Compound; Space group; Case; Method; Result
Pt-Al compound Pt2Al3; P-3m1, No. 164; indium substituting for platinum, with 3.57% indium; vdW-DF2; density of states within about 0.4 eV of the Fermi level 0.168 states/eV per atom
CoNiAl; I41md; Ge substituting for Al (next to 2 Al, 6 Co and 4 Ni), 12.5% Ge; r2SCAN meta-GGA; "density of states within about 0.4 eV of the Fermi level 0.608 states/eV per atom; spin polarisation near the Fermi level -34.33 %; net spin moment of the cell 13.4 μB; largest spin moment on one atom 1.757 μB"